Formula	Symmetry	Method	Result	expt.
SrCuTeF	P4/nmm	r2SCAN+rVV10	volumetric mass density 6.09 g/cc; formation energy ΔE<sub>cp</sub> relative to the most competing phases -2 meV per atom; atomisation energy per atom 4.50 eV per atom	-
IPb<sub>2</sub>Sb	R-3m	r2SCAN+rVV10	volumetric mass density 7.74 g/cc; formation energy ΔE<sub>cp</sub> relative to the most competing phases -24 meV per atom; atomisation energy per atom 2.94 eV per atom	-
HfKLiS<sub>3</sub>	Cmcm	r2SCAN+rVV10	volumetric mass density 4.18 g/cc; formation energy ΔE<sub>cp</sub> relative to the most competing phases 19 meV per atom; atomisation energy per atom 4.81 eV per atom	-
BMg<sub>3</sub>Zn<sub>5</sub>	P-62m	PBEsol	volumetric mass density 4.99 g/cc; total DOS at the Fermi energy 0.33 per eV per atom	-
Al<sub>2</sub>O<sub>4</sub>Zn spinel	-	r2SCAN	volumetric mass density 4.62 g/cc; formation energy ΔE<sub>cp</sub> relative to the most competing phases -66 meV per atom; atomisation energy per atom 5.76 eV per atom	density = 4.5 g/cm³
CdF<sub>6</sub>GaLi	P-31c	PBE	volumetric mass density 4.67 g/cc; formation energy ΔE<sub>cp</sub> relative to the most competing phases 25 meV per atom; atomisation energy per atom 3.85 eV per atom	-
Al<sub>2</sub>Mg	P-62m	r2SCAN	volumetric mass density 2.26 g/cc; atomisation energy per atom 2.91 eV per atom; total DOS at the Fermi energy 0.307 per eV per atom	-
BMg<sub>2</sub>Ru<sub>2</sub>Si	F222	r2SCAN	volumetric mass density 5.40 g/cc; formation energy ΔE<sub>cp</sub> relative to the most competing phases 92 meV per atom; atomisation energy per atom 4.80 eV per atom; total DOS at the Fermi energy 0.33 per eV per atom	-
BaCa2H6	P-62m	r2SCAN	volumetric mass density 2.93 g/cc; formation energy ΔE<sub>cp</sub> relative to the most competing phases 52 meV per atom; atomisation energy per atom 2.86 eV per atom	-
GaLiN<sub>4</sub>Si<sub>2</sub>	Pmn2<sub>1</sub>	r2SCAN+rVV10	volumetric mass density 3.99 g/cc; formation energy ΔE<sub>cp</sub> relative to the most competing phases 43 meV per atom; atomisation energy per atom 5.35 eV per atom	-
Y2PS	R-3m	r2SCAN	volumetric mass density 4.53 g/cc; formation energy ΔE<sub>cp</sub> relative to the most competing phases -5 meV per atom; atomisation energy per atom 5.79 eV per atom; total DOS at the Fermi energy 0.31 per eV per atom	-
H<sub>2</sub>LiN	Pnma	r2SCAN+D3	volumetric mass density 1.16 g/cc	H2LiN (tetragonal, I-4): density = 1.18 g/cm³
BiKSr	P6<sub>3</sub>/mmc	r2SCAN+rVV10	volumetric mass density 5.11 g/cc; formation energy ΔE<sub>cp</sub> relative to the most competing phases -52 meV per atom; atomisation energy per atom 2.69 eV per atom	-
Al<sub>3</sub>Ca<sub>4</sub>NaO<sub>9</sub>	R-3	r2SCAN	volumetric mass density 2.96 g/cc; formation energy ΔE<sub>cp</sub> relative to the most competing phases 121 meV per atom; atomisation energy per atom 5.74 eV per atom	-
BaHN	I4mm	r2SCAN	volumetric mass density 4.84 g/cc; formation energy ΔE<sub>cp</sub> relative to the most competing phases -81 meV per atom; atomisation energy per atom 3.79 eV per atom	-
Y2CO	R-3m	r2SCAN	volumetric mass density 5.58 g/cc; total DOS at the Fermi energy 0.02 per eV per atom	-
DyInPd<sub>2</sub>	Fm-3m	r2SCAN	volumetric mass density 10.63 g/cc; formation energy ΔE<sub>cp</sub> relative to the most competing phases 6 meV per atom; total DOS at the Fermi energy 0.48 per eV per atom	-
K<sub>2</sub>Te<sub>2</sub>Zn	Ibam	r2SCAN+rVV10	volumetric mass density 3.81 g/cc; formation energy ΔE<sub>cp</sub> relative to the most competing phases -51 meV per atom; atomisation energy per atom 2.74 eV per atom	-
AgBi<sub>3</sub>Cs	I4mm	r2SCAN	volumetric mass density 8.11 g/cc; formation energy ΔE<sub>cp</sub> relative to the most competing phases 41 meV per atom; atomisation energy per atom 2.25 eV per atom; total DOS at the Fermi energy 0.30 per eV per atom	-
BaZrN2	P4/nmm	r2SCAN+rVV10	volumetric mass density 5.89 g/cc; formation energy ΔE<sub>cp</sub> relative to the most competing phases -135 meV per atom; atomisation energy per atom 6.05 eV per atom	-
ClLuTe	Pmmn	vdW-DF3-opt2	volumetric mass density 6.05 g/cc; formation energy ΔE<sub>cp</sub> relative to the most competing phases 40 meV per atom	-
NaPtSb	F-43m	PBEsol	volumetric mass density 8.76 g/cc; total DOS at the Fermi energy 0.54 per eV per atom	-
K4In14Bi9	R3m	r2SCAN+rVV10	volumetric mass density 6.28 g/cc; formation energy ΔE<sub>cp</sub> relative to the most competing phases 25 meV per atom; atomisation energy per atom 2.52 eV per atom; total DOS at the Fermi energy 0.45 per eV per atom	-
NaPd<sub>5</sub>	P6/mmm	PBEsol	volumetric mass density 8.91 g/cc; total DOS at the Fermi energy 0.78 per eV per atom	-